{"compound": "VWS3Se", "space_group": "P3m1, trigonal", "system": "at a pressure of 4 GPa", "method": "MS-PBEl", "mean density of states in a window of roughly ±0.4 eV centred on EF [states/eV per atom]": 0.190, "degree of spin polarisation around EF [%]": -46.82, "largest local magnetic moment (spin contribution) [μ_B]": 0.916}
{"compound": "SrAcFeO4", "space_group": "I4mm, tetragonal", "system": "parallel spins", "method": "rev-vdW-DF2", "mean density of states in a window of roughly ±0.4 eV centred on EF [states/eV per atom]": 0.360, "degree of spin polarisation around EF [%]": -41.76, "largest local magnetic moment (spin contribution) [μ_B]": 2.955}